Computed values

O vacancy with added F near the interface of orthorhombic Hf0.5Zr0.5O2(100) on amorphous SiO2, located 0.3 Å inside the orthorhombic Hf0.5Zr0.5O2 layer from interface 1 by HISS (remark: one site in one model; one charge is only metastable; the same calculation in HSE06 missed its lab check) → ε(+1/0) above the valence band of orthorhombic-phase Hf0.5Zr0.5O2 6.66 eV, ε(+1/-1) above the valence band of orthorhombic-phase Hf0.5Zr0.5O2 6.58 eV, ε(0/-1) above the valence band of orthorhombic-phase Hf0.5Zr0.5O2 6.49 eV